Simulation summary

Crystal; Symmetry; System; Functional; Remark; Result
SrRaGe; Pnma; temperature: 300; Boltzmann equation in r2SCAN; -; "r²SCAN-calculated mean κ_ph at 300 K 0.87 W m-1 K-1; lowest principal lattice thermal conductivity at 300 K from the phonon Boltzmann equation with r2SCAN force constants 0.73 W m-1 K-1; κ_L,max/κ_L,min at 300 K (r2SCAN, BTE) 1.32; ⟨Γ/ω⟩ (phonon BTE, r2SCAN, 300 K) 2.50 %; relative coherence contribution to the lattice thermal conductivity at 300 K (BTE, r2SCAN) 11.36 %"
ordered Ge0.5Si0.5O2; Cmmm; temperature: 300; Boltzmann equation in r2SCAN; -; "r²SCAN-calculated mean κ_ph at 300 K 52.6 W m-1 K-1; lowest principal lattice thermal conductivity at 300 K from the phonon Boltzmann equation with r2SCAN force constants 40.88 W m-1 K-1; κ_L,max/κ_L,min at 300 K (r2SCAN, BTE) 1.68; ⟨Γ/ω⟩ (phonon BTE, r2SCAN, 300 K) 0.70 %; relative coherence contribution to the lattice thermal conductivity at 300 K (BTE, r2SCAN) 0.70 %"
PaYO4; I41/amd; temperature: 300; Boltzmann equation in r2SCAN; -; "r²SCAN-calculated mean κ_ph at 300 K 9.3 W m-1 K-1; lowest principal lattice thermal conductivity at 300 K from the phonon Boltzmann equation with r2SCAN force constants 9.17 W m-1 K-1; κ_L,max/κ_L,min at 300 K (r2SCAN, BTE) 1.05; ⟨Γ/ω⟩ (phonon BTE, r2SCAN, 300 K) 2.45 %; relative coherence contribution to the lattice thermal conductivity at 300 K (BTE, r2SCAN) 9.38 %"
ZrTiRu3RhAlSi; R3m; temperature: 300; Boltzmann equation in r2SCAN; without scattering by electrons; "r²SCAN-calculated mean κ_ph at 300 K 15.0 W m-1 K-1; lowest principal lattice thermal conductivity at 300 K from the phonon Boltzmann equation with r2SCAN force constants 14.83 W m-1 K-1; κ_L,max/κ_L,min at 300 K (r2SCAN, BTE) 1.03"
Rh3CoO6; R3; temperature: 300; Boltzmann equation in r2SCAN; -; "r²SCAN-calculated mean κ_ph at 300 K 52.8 W m-1 K-1; lowest principal lattice thermal conductivity at 300 K from the phonon Boltzmann equation with r2SCAN force constants 52.30 W m-1 K-1; κ_L,max/κ_L,min at 300 K (r2SCAN, BTE) 1.03; ⟨Γ/ω⟩ (phonon BTE, r2SCAN, 300 K) 0.40 %; relative coherence contribution to the lattice thermal conductivity at 300 K (BTE, r2SCAN) 0.00 %"
ordered Ga0.5Al0.5N; P3m1; temperature: 300; Boltzmann equation in r2SCAN; -; "r²SCAN-calculated mean κ_ph at 300 K 186.8 W m-1 K-1; lowest principal lattice thermal conductivity at 300 K from the phonon Boltzmann equation with r2SCAN force constants 134.40 W m-1 K-1; κ_L,max/κ_L,min at 300 K (r2SCAN, BTE) 1.58; ⟨Γ/ω⟩ (phonon BTE, r2SCAN, 300 K) 0.30 %; relative coherence contribution to the lattice thermal conductivity at 300 K (BTE, r2SCAN) 0.00 %"
CoS; F-43m; temperature: 300; Boltzmann equation in r2SCAN; without scattering by spins; "r²SCAN-calculated mean κ_ph at 300 K 67.5 W m-1 K-1; lowest principal lattice thermal conductivity at 300 K from the phonon Boltzmann equation with r2SCAN force constants 67.49 W m-1 K-1; κ_L,max/κ_L,min at 300 K (r2SCAN, BTE) 1.00"
PtTiSi; F-43m; temperature: 300; Boltzmann equation in r2SCAN; -; "r²SCAN-calculated mean κ_ph at 300 K 28.9 W m-1 K-1; lowest principal lattice thermal conductivity at 300 K from the phonon Boltzmann equation with r2SCAN force constants 28.94 W m-1 K-1; κ_L,max/κ_L,min at 300 K (r2SCAN, BTE) 1.00; ⟨Γ/ω⟩ (phonon BTE, r2SCAN, 300 K) 0.41 %; relative coherence contribution to the lattice thermal conductivity at 300 K (BTE, r2SCAN) 0.81 %"